DFT results

| formula | space group | case | theory | remark | result |
|---|---|---|---|---|---|
| θ-CuGa2 | - | - | PBEsol | - | density of states N(E) averaged over approximately EF ± 0.4 eV 0.260 states/eV per atom |
| Ru2PtGa4 intermetallic | I4/mmm, #139 | iridium-for-platinum substitution (Ir_Pt), 1-in-4 replacement | LDA | - | density of states N(E) averaged over approximately EF ± 0.4 eV 0.391 states/eV per atom |
| cobalt silicide CoSi4 | P3121, #152 | - | r2SCAN+rVV10 | - | density of states N(E) averaged over approximately EF ± 0.4 eV 0.211 states/eV per atom |
| titanium tin carbide Ti3SnC | C2/m, #12 | - | PBEsol | - | density of states N(E) averaged over approximately EF ± 0.4 eV 1.006 states/eV per atom |
| strontium bismuth antimonide Sr4Bi2Sb | I-42d, #122 | neutral native strontium interstitial (Sr_i), 28 atoms/cell | r2SCAN+SOC | - | density of states N(E) averaged over approximately EF ± 0.4 eV 0.401 states/eV per atom |
| Y2PtNi3Si4 | P-4m2 | Pb substituting for Si (site 1 of 3), 1 in 16 | BEEF-vdW | - | density of states N(E) averaged over approximately EF ± 0.4 eV 0.488 states/eV per atom |
| HfRu2In | P4/mmm | - | r2SCAN | - | density of states N(E) averaged over approximately EF ± 0.4 eV 0.628 states/eV per atom |
| MgLaRh4 intermetallic | F-43m, #216 | neutral magnesium on the lanthanum site (Mg_La), 24 atoms/cell | AM05 | - | density of states N(E) averaged over approximately EF ± 0.4 eV 0.919 states/eV per atom |
| Heusler LiNi2Ge | Fm-3m | neutral Ge vacancy, 32-atom cell | MS-B86bl | - | density of states N(E) averaged over approximately EF ± 0.4 eV 0.579 states/eV per atom |
| copper bismuth sulfide Cu3BiS4 | I-42m, #121 | - | HSE03 | - | density of states N(E) averaged over approximately EF ± 0.4 eV 0.318 states/eV per atom |
| Zr2V3Al intermetallic | R-3m, #166 | molybdenum-for-zirconium substitution (Mo_Zr), dopant: Mo, 25% | SCAN+rVV10 | - | density of states N(E) averaged over approximately EF ± 0.4 eV 1.246 states/eV per atom |
| D019 WCo3 | - | cadmium-for-tungsten substitution (Cd_W), 1-in-6 replacement | PBEsol | - | density of states N(E) averaged over approximately EF ± 0.4 eV 1.120 states/eV per atom; net spin magnetization integrated over the cell 0.000 Bohr magnetons; maximum spin magnetic moment on a single atom 0.000 Bohr magnetons; spin polarisation of the electronic states near the Fermi level -0.28 % |
| strontium magnesium palladium silicide SrMgPdSi2 | I-4m2, #119 | neutral palladium on the magnesium site (Pd_Mg), 25 atoms/cell | HSE06 | - | density of states N(E) averaged over approximately EF ± 0.4 eV 0.325 states/eV per atom |
| tantalum gallium nitride Ta10Ga6N | P-31m, #162 | germanium-for-gallium substitution (Ge_Ga), 1-in-12 replacement | PBEsol | doubtful: the average over energy may be far from the value at the Fermi level itself, and can even change the other way | density of states N(E) averaged over approximately EF ± 0.4 eV 0.378 states/eV per atom |
| LaRh2CoGa4 intermetallic | R-3m, #166 | neutral vacancy on the rhodium sublattice (V_Rh), 32 atoms/cell | r2SCAN+SOC | - | density of states N(E) averaged over approximately EF ± 0.4 eV 0.468 states/eV per atom |
| Ca2Ir5B4 | Fmmm | neutral Ir vacancy (site 3 of 3), 44-atom cell | r2SCAN+SOC | - | density of states N(E) averaged over approximately EF ± 0.4 eV 0.308 states/eV per atom |
| calcium manganese ruthenium silicide CaMnRuSi2 | I-4m2, #119 | aluminum-for-silicon substitution (Al_Si), 1-in-10 replacement | HSE06 | - | density of states N(E) averaged over approximately EF ± 0.4 eV 0.356 states/eV per atom; spin polarisation of the electronic states near the Fermi level -16.55 %; net spin magnetization integrated over the cell 15.4 Bohr magnetons; maximum spin magnetic moment on a single atom 3.766 Bohr magnetons |
| Au3Ag4In5 intermetallic | Cm, #8 | - | HISS | - | density of states N(E) averaged over approximately EF ± 0.4 eV 0.230 states/eV per atom |
| lanthanum palladium bismuth antimonide La2Pd4BiSb3 | P-4m2, #115 | - | PBEsol | - | density of states N(E) averaged over approximately EF ± 0.4 eV 0.424 states/eV per atom |
| Ti2FeIr2CuAl2 | P-4m2, #115 | neutral iron on the aluminum site (Fe_Al), 32 atoms/cell | r2SCAN | - | density of states N(E) averaged over approximately EF ± 0.4 eV 0.502 states/eV per atom; spin polarisation of the electronic states near the Fermi level 14.27 %; net spin magnetization integrated over the cell 7.456 Bohr magnetons; maximum spin magnetic moment on a single atom 3.267 Bohr magnetons |
| fcc Ir | Fm-3m | Ag substituting for Ir, 1.85% Ag | HSE06 | - | density of states N(E) averaged over approximately EF ± 0.4 eV 0.702 states/eV per atom |
| La4AuAg2In intermetallic | R-3m, #166 | thallium-for-indium substitution (Tl_In), 1-in-4 replacement | r2SCAN | - | density of states N(E) averaged over approximately EF ± 0.4 eV 0.868 states/eV per atom |
| G-phase MnAl12 | - | bismuth-for-manganese substitution (Bi_Mn), 1-in-4 replacement | rev-vdW-DF2 | - | density of states N(E) averaged over approximately EF ± 0.4 eV 0.385 states/eV per atom |
| Hf6MoAl intermetallic | C2/m, #12 | - | HSE06 | - | density of states N(E) averaged over approximately EF ± 0.4 eV 0.661 states/eV per atom |
| SrAu10Zn2 intermetallic | P-1, #2 | neutral zinc on the gold site (Zn_Au) (site 2 of 6), 26 atoms/cell | BEEF-vdW | - | density of states N(E) averaged over approximately EF ± 0.4 eV 0.283 states/eV per atom |
| NbMnPt14 intermetallic | P4/mmm, #123 | palladium-for-platinum substitution (Pd_Pt) (site 1 of 5), 1-in-28 replacement | PBEsol | - | density of states N(E) averaged over approximately EF ± 0.4 eV 1.022 states/eV per atom; spin polarisation of the electronic states near the Fermi level 9.38 %; net spin magnetization integrated over the cell 8.348 Bohr magnetons; maximum spin magnetic moment on a single atom 3.718 Bohr magnetons |
| Ca6Mg5Al intermetallic | C2/m, #12 | neutral vacancy on the magnesium sublattice (V_Mg) (site 3 of 3), 24 atoms/cell | r2SCAN | - | density of states N(E) averaged over approximately EF ± 0.4 eV 0.706 states/eV per atom |
| Rh3Cu intermetallic | I4/mmm, #139 | neutral vacancy on the copper sublattice (V_Cu), 32 atoms/cell | HSE06 | - | density of states N(E) averaged over approximately EF ± 0.4 eV 0.790 states/eV per atom |
| zirconium ruthenium antimonide Zr5RuSb3 | P63/mcm, #193 | lead-for-antimony substitution (Pb_Sb), 1-in-12 replacement | BEEF-vdW | - | density of states N(E) averaged over approximately EF ± 0.4 eV 0.720 states/eV per atom |
| Sc6Sb2P | P-62m, #189 | neutral vacancy on the antimony sublattice (V_Sb), 27 atoms/cell | r2SCAN+rVV10 | doubtful: the average over energy may be far from the value at the Fermi level itself, and can even change the other way | density of states N(E) averaged over approximately EF ± 0.4 eV 1.037 states/eV per atom |
| niobium iron palladium antimonide Nb8Fe2PdSb4 | C2, #5 | - | HSE06 | - | density of states N(E) averaged over approximately EF ± 0.4 eV 0.420 states/eV per atom |
| Si4CGe3 | P-4m2, #115 | neutral vacancy on the germanium sublattice (V_Ge) (site 1 of 2), 64 atoms/cell | LAK | - | density of states N(E) averaged over approximately EF ± 0.4 eV 0.043 states/eV per atom |